Calculated properties

Calculations on the reaction BH2N(C(CH3)(NCH3))(CH3)* → Me-amd* + BH2* on Co(0001) (Me-amd: N,N'-dimethylacetamidinate) with rev-vdW-DF2 yield a B-N bond length in the transition state (breaking bond) of 2.32 Å, a modulus of the imaginary harmonic frequency of the transition structure on a rigid slab of 181 1/cm, a net Bader charge on the adsorbate in the activated complex of -0.60 e and a change in forward activation energy on including zero-point energy of -0.09 eV.